formula  space group  case  method  remark  result
CdSnSiO5  C2/c, No. 15  neutral Si vacancy (V_Si), supercell of 48 atoms  rev-vdW-DF2  -  calculated E_gap (HOMO-LUMO) 0.081 eV
cubic InAs  F-43m, No. 216  -  TPSSh  -  calculated E_gap (HOMO-LUMO) 0.266 eV
chalcopyrite CdGeAs2  -  substitutional Na on the Ge site (Na_Ge), 1 of 8 replaced  hybrid DFT (HSE06)  -  calculated E_gap (HOMO-LUMO) 0.000 eV
In2GaAl3Sb6  P3m1, No. 156  neutral In vacancy (V_In) (site 1 of 2), supercell of 36 atoms  WC  doubtful: the moment doesn't fit the electron count, so bands are partly filled on this k-mesh  calculated E_gap (HOMO-LUMO) 0.000 eV
wurtzite MgSe  P63mc  P substituting for Se, 1 in 24  DSH  -  calculated E_gap (HOMO-LUMO) 2.359 eV; M_tot per cell 1 Bohr magnetons; maximum site-projected spin moment 0.312 Bohr magnetons
Mg2Cd5HgTe8  Cm, No. 8  substitutional Sb on the Te site (Sb_Te) (site 4 of 6), 6.25% Sb substitution  DD-r2SCANH  -  calculated E_gap (HOMO-LUMO) 0.000 eV
β-WSi2  -  substitutional Ru on the Si site (Ru_Si), 2.78% Ru substitution  r2SCAN+SOC  -  calculated E_gap (HOMO-LUMO) 0.000 eV
Pb3Sn2SSe4  I4/mmm  neutral Pb vacancy (next to 4 S and 2 Se), 30-atom cell  vdW-DF-cx  -  calculated E_gap (HOMO-LUMO) 0.000 eV
chalcopyrite CuGaSe2  I-42d  neutral Ga interstitial, 32-atom cell  DFT (PBEsol)  -  calculated E_gap (HOMO-LUMO) 0.000 eV
stannite Cu2ZnGeS4  I-42m, No. 121  substitutional vanadium on the Ge site, 1 of 4 replaced  hybrid DFT (HSE06)  -  calculated E_gap (HOMO-LUMO) 0.933 eV; M_tot per cell 1 Bohr magnetons; maximum site-projected spin moment 1.210 Bohr magnetons
HfSTe  -  substitutional Sn on the Hf site (Sn_Hf) (12-fold site) in a sheet, 1 of 12 replaced  GAM  -  calculated E_gap (HOMO-LUMO) 0.000 eV
NiAs-type BaO  -  substitutional Lu on the Ba site (Lu_Ba), 12.5% Lu substitution  GAM  -  calculated E_gap (HOMO-LUMO) 0.000 eV
In2Al4N5As  P3m1, No. 156  neutral In vacancy (V_In) (site 1 of 2), supercell of 48 atoms  hybrid DFT (HSE06)  -  calculated E_gap (HOMO-LUMO) 0.000 eV
ZrSHCl  R3m, No. 160  neutral Cl vacancy (V_Cl), supercell of 28 atoms  HSE06+D3(BJ)  -  calculated E_gap (HOMO-LUMO) 0.915 eV; M_tot per cell 1 Bohr magnetons; maximum site-projected spin moment 0.140 Bohr magnetons
La3Mn2Sb3O14  R-3m, No. 166  substitutional Fe on the Mn site (Fe_Mn) (8-fold site), 1 of 4 replaced  hybrid DFT (HSE06)  -  calculated E_gap (HOMO-LUMO) 1.215 eV; M_tot per cell 19 Bohr magnetons; maximum site-projected spin moment 4.586 Bohr magnetons
Ga7P4Sb3  Cm, No. 8  -  r2SCAN+rVV10  -  calculated E_gap (HOMO-LUMO) 0.000 eV